Computed values

AgCdAsS3 [Cc]
functional: PET-OMat-S (machine-learned potential)
volume per atom: 23.6 Å^3/atom

trigonal NbMoC2 [P-3m1], Ta atom occupying a Nb lattice site, 25% Ta
functional: TPSS
DOS within ~0.4 eV of E_F: 0.611 states/eV per atom